Computed values

r2SCAN-D4//ωB97X-D3(BJ) run on the gas-phase dissociation Zn(SH) → Zn + SH (remark: not checked against measurements) finished: energy required to break the bond at T = 0 K = 1.41 eV
RPBE run on near-interfacial V_O in an amorphous Al₂O₃/InGa₃Zn₂O₈ bilayer, both layers amorphous, 1.7 Å into the amorphous InGa3Zn2O8 from interface 2, total charge 0, reaction: the O vacancy + H2 → 2 H on its cations (remark: one path at one site in one model; not checked against measurements) finished: reaction energy, ΔE = 0.07 eV